Computed values

With DFT-r2SCAN, we obtain for HgBC₄N₄ (R3̄) (remark: without LO-TO splitting) an ω_max(Γ) of 2342 cm⁻¹. With r2SCAN+rVV10, we obtain for LiTlTe (Pnma) (remark: without LO-TO splitting) an ω_max(Γ) of 301 cm⁻¹.